the gas-phase dissociative electron attachment e⁻ + NbCl4(NHMe) → NbCl4⁻ + NHMe; B2GP-PLYP-D3(BJ)//ωB97X-D3(BJ) (remark: not checked against measurements); thermodynamic threshold energy at 0 K: 0.31 eV
gas-phase dissociative ionization e⁻ + AlMeCl2 → AlMeCl + Cl⁺ + 2 e⁻; PBE0-D3(BJ)//ωB97X-D3(BJ) (remark: not checked against measurements); thermodynamic threshold energy at 0 K: 17.95 eV
the gas-phase ion-pair formation e⁻ + Hf(NH2) → Hf⁺ + NH2⁻ + e⁻; ωB97M-V//ωB97X-D3(BJ) (remark: not checked against measurements; spin-contaminated; an atom's spin-orbit lowering may be too small); thermodynamic threshold energy at 0 K: 10.19 eV
the gas-phase dissociative electron attachment e⁻ + VMe4 → VMe3 + CH3⁻; ωB97M-V//ωB97X-D3(BJ) (remark: not checked against measurements); thermodynamic threshold energy at 0 K: 2.09 eV
the gas-phase ion-pair formation e⁻ + [InI3]2 → InI3⁺ + InI3⁻ + e⁻; r2SCAN-D4//ωB97X-D3(BJ) (remark: not checked against measurements); thermodynamic threshold energy at 0 K: 7.46 eV
capture of a free electron by vapor-phase Sr(O2CH)2 with dissociation to Sr(O2CH)⁻ + O2CH; ωB97M-V//ωB97X-D3(BJ) (remark: not checked against measurements); thermodynamic threshold energy at 0 K: 4.91 eV
gas-phase dissociative ionization e⁻ + CoCp(C2H4) → Co(C2H4)⁺ + Cp + 2 e⁻; r2SCAN-D4//ωB97X-D3(BJ) (remark: not checked against measurements); thermodynamic threshold energy at 0 K: 10.38 eV
gas-phase electron-impact dissociative ionization TiF(NH3) + e⁻ → F⁺ + Ti(NH3) + 2e⁻; ωB97M-V//ωB97X-D3(BJ) (remark: not checked against measurements; a ground state's spin is unsure); thermodynamic threshold energy at 0 K: 23.42 eV
gas-phase dissociative electron attachment e⁻ + SnH3(NEt2) → SnH2(NEt2)⁻ + H; ωB97M-V//ωB97X-D3(BJ) (remark: not checked against measurements); thermodynamic threshold energy at 0 K: 1.13 eV
electron ionization of gaseous Co(CO)(NO)(OH2) with neutral loss of Co(CO)(OH2) to leave NO⁺ and 2 free electrons; B2GP-PLYP-D3(BJ)//ωB97X-D3(BJ) (remark: not checked against measurements; spin-contaminated; an electronic state is unsure); thermodynamic threshold energy at 0 K: 11.05 eV
loss of Cl⁻ from GeCl(OH)2 on gas-phase electron attachment to leave neutral Ge(OH)2; CCSD(T)//ωB97X-D3(BJ) (remark: not checked against measurements); thermodynamic threshold energy at 0 K: -1.74 eV
gas-phase dissociative ionization e⁻ + SiMe2 → SiMe⁺ + CH3 + 2 e⁻; CCSD(T)//ωB97X-D3(BJ) (remark: not checked against measurements); thermodynamic threshold energy at 0 K: 10.15 eV
gas-phase dissociative ionization e⁻ + 4-MeC6H4NH2 → C6H6N⁺ (SMILES Nc1cc[c]cc1) + CH3 + 2 e⁻, parent molecule: 4-methylaniline; B2GP-PLYP-D3(BJ)//ωB97X-D3(BJ) (remark: this method's mean absolute error is over its lab check's limit); thermodynamic threshold energy at 0 K: 12.06 eV
gas-phase dissociative electron attachment e⁻ + NHSiMe3 → (CH3)2SiNH + CH3⁻, parent molecule: trimethylsilylaminyl radical; r2SCAN-D4//ωB97X-D3(BJ) (remark: not checked against measurements); thermodynamic threshold energy at 0 K: 1.89 eV
capture of a free electron by vapor-phase MoO(OH)2 with dissociation to MoO(OH)⁻ + OH; PBE0-D3(BJ)//ωB97X-D3(BJ) (remark: not checked against measurements; a ground state's spin is unsure); thermodynamic threshold energy at 0 K: 3.45 eV
ion-pair production in the gas phase (e + CF2BrI → CFBrI⁺ + F⁻ + e); B2GP-PLYP-D3(BJ)//ωB97X-D3(BJ) (remark: not checked against measurements); thermodynamic threshold energy at 0 K: 9.09 eV